DFT results

Q: What does r2SCAN+rVV10 give for a T-phase (P42/nmc) HfO<sub>2</sub> (110) film with 6 layers of metal ions and vacuum on both sides (indexed to lattice parameters 3.6, 3.6 and 5.2 Å, clean slab with relaxed in-plane lattice vectors, no symmetry breaking allowed, areas of the bulk-truncated slab) (remark: the same calculation in HSE06 missed its lab check; keeps its phase only while its symmetry is held; the k-mesh can miss a band edge)?
A: The ionization energy from the bulk VBM averaged over both surfaces is 8.40 eV.

Task: estimate the scalar-relativistic ωB97M-V result for a single gas-phase pair of neutral Ca and Zn atoms (lowest state found, E(AB) − E(A) − E(B)) (remark: not checked against measurements).
Answer: interaction potential at an internuclear distance of 0.2 Å 11109.4 eV, interaction potential at an internuclear distance of 0.25 Å 6782.9 eV, interaction potential at an internuclear distance of 0.3 Å 4365.5 eV, interaction potential at an internuclear distance of 0.35 Å 2961.5 eV, interaction potential at an internuclear distance of 0.4 Å 2105.7 eV and interaction potential at an internuclear distance of 0.45 Å 1544.4 eV

Task: estimate the r2SCAN meta-GGA result for Cl on O's site in amorphous In-Ga-Zn oxide (In:Ga:Zn = 1:1:2) (charge +1, as a chloride ion, with Cl bonded to Zn at 2.53 Å, In at 2.65 Å, In at 2.76 Å, Zn at 2.82 Å) (remark: a learned potential made the glass).
Answer: highest harmonic frequency from a partial Hessian of the defect atoms only 217 1/cm and Bader charge q<sub>Bader</sub> of that Cl -0.67 e

Q: What does r2SCAN+rVV10//rev-vdW-DF2 give for MoCl<sub>4</sub>(g) + 2/3 B<sub>2</sub>H<sub>6</sub>(g) → Mo(s) + 4/3 BCl<sub>3</sub>(g) + 2 H<sub>2</sub>(g) (remark: this method missed its lab check, putting depositions too far uphill)?
A: The reaction energy from total electronic energies is -0.95 eV, the Δ<sub>r</sub>G at 200 °C, p<sub>i</sub> = 1 bar for every gas is -1.94 eV, the Δ<sub>r</sub>G at 300 °C, p<sub>i</sub> = 1 bar for every gas is -2.10 eV and the Δ<sub>r</sub>G at 400 °C, p<sub>i</sub> = 1 bar for every gas is -2.26 eV.

Task: estimate the r2SCAN meta-GGA result for a Ga atom (bonded to 4 O; 2.90 Å from the defect) at an O vacancy holding one H (charge +1; as H on metal; the missing O was bonded to 1 In, 1 Ga and 2 Zn; nearest metals Zn at 2.0 Å, Zn at 2.0 Å, In at 2.5 Å, Ga at 2.9 Å and Ga at 3.2 Å) in a-InGaZnO (In:Ga:Zn = 3:1:2) (remark: such values missed their lab check; a learned potential made the glass).
Answer: ⁷¹Ga quadrupole coupling constant (C_Q) 20.0 MHz and η (EFG) 0.28

Q: What does ωB97X-D3(BJ) give for the gas-phase reaction MoCp2 + Si(NH2)4 → MoH(NHSi(NH2)3)Cp2 (second reactant: a molecular model of an amino group; surface modeled: silicon nitride)?
A: The Hirshfeld charge of Mo in the first reactant is 0.36 e, the d(H–N) of the reacting bond in the second reactant is 1.01 Å and the Mayer bond order (MBO) of the reactive H–N bond in the second reactant is 0.95.

Q: What does HSE06-D3(BJ)//r2SCAN+rVV10 give for the reaction C5H13O3Si* + H2O → C5H14O3Si + OH* at a full inhibitor layer of trimethoxy(propyl)silane (bound by Si(nPr)(OMe)3 + H* → SiC5H13O2* + CH4O; 1.6 per nm²) on amorphous Ta<sub>2</sub>O<sub>5</sub> with 4.7 OH/nm² (simulation cell cross-section 1.27 nm²) (remark: r2SCAN+rVV10 missed its lab check on layers' densities and losses; one patch of a glass that a learned potential made; the slab has a lower form)?
A: The activation barrier from the adsorbed state is 1.19 eV, the transition-state energy referenced to the reactants at infinite separation is 0.68 eV, the reaction energy to the adsorbed products, relative to the separated reactants is 0.02 eV, the overall reaction energy, separated reactants to separated products is 1.74 eV and the energy cost of desorbing the volatile by-product is 1.71 eV.

Task: estimate the B2GP-PLYP-D3(BJ)//ωB97X-D3(BJ) result for gaseous LuH3 (name: lutetium trihydride) (remark: not checked against measurements).
Answer: vertical ionization energy 9.54 eV, IP_ad (cation rearranges during geometry optimization) 7.38 eV, EA_vert 0.34 eV, adiabatic electron affinity 0.78 eV and vertical detachment energy of the anion 0.94 eV